First-principles data

When the gas-phase H/Cl exchange between molybdenocene dihydride and TiCl$_4$, forming Cp2MoHCl and TiHCl$_3$ is calculated with ωB97X-D3(BJ), the Mo-H distance (reacting bond in the first reactant) is 1.67 Å, the Mo-H Mayer bond order (reacting bond in the first reactant) is 0.84, the Hirshfeld charge on the Mo in the first reactant is 0.35 e, the Ti-Cl distance (reacting bond in the second reactant) is 2.16 Å, the Ti-Cl Mayer bond order (reacting bond in the second reactant) is 1.20 and the Hirshfeld charge on the Ti in the second reactant is 0.42 e.
When the gas-phase ligand exchange MoCp2Cl2 + AlH3 → MoHCpCl2 + AlH2Cp is calculated with ωB97X-D3(BJ), the Mo-H distance (new bond in the first product) is 1.66 Å, the Mo-H Mayer bond order (new bond in the first product) is 0.92, the Hirshfeld charge on the Mo in the first product is 0.49 e, the Al-C distance (new bond in the second product) is 2.23 Å, the Al-C Mayer bond order (new bond in the second product) is 1.88 and the Hirshfeld charge on the Al in the second product is 0.40 e.
When the gas-phase protolysis MoH2(EtCp)2 + N2H4 → MoH(NH2NH)(EtCp)2 + H2 is calculated with ωB97X-D3(BJ), the Mo-H distance (reacting bond in the first reactant) is 1.67 Å, the Mo-H Mayer bond order (reacting bond in the first reactant) is 0.84, the Hirshfeld charge on the Mo in the first reactant is 0.35 e, the H-N distance (reacting bond in the second reactant) is 1.02 Å and the H-N Mayer bond order (reacting bond in the second reactant) is 0.99.
We ran ωB97X-D3(BJ) on the transition state of the gas-phase reaction MoH2Cp2 + SiCl(OSiH3)3 → MoHCp2Cl + SiH(OSiH3)3 (singlet path; second reactant: a molecular model of a chloride; surface modeled: silica) and found that its Mo-H distance (breaking bond) is 2.10 Å, its Mo-H Mayer bond order (breaking bond) is 0.18, its Si-Cl distance (breaking bond) is 2.87 Å, its Si-Cl Mayer bond order (breaking bond) is 0.27, its Mo-Cl distance (forming bond) is 3.18 Å and its Mo-Cl Mayer bond order (forming bond) is 0.31.